Simulation summary

WRu2Si, (110) film, roughly 8 angstroms thick, using the ordered phase's crystallographic axes by r2SCAN => density of states N(E) averaged over approximately EF ± 0.2 eV 0.692 states/eV per atom
Y2Au2Pb, (100) film, thickness ≈ 8 Å by rev-vdW-DF2 (remark: doubtful) => density of states N(E) averaged over approximately EF ± 0.2 eV 0.662 states/eV per atom
HfPt2Au, (110) film, thickness ≈ 12 Å by PBEsol => density of states N(E) averaged over approximately EF ± 0.2 eV 0.343 states/eV per atom
2H-vanadium(IV) sulfide, sheet, N = 3 layers by r2SCAN+rVV10 => density of states N(E) averaged over approximately EF ± 0.2 eV 0.146 states/eV per atom, DOS spin polarization near EF -54.87 %, maximum site-projected spin moment 1.019 μ_B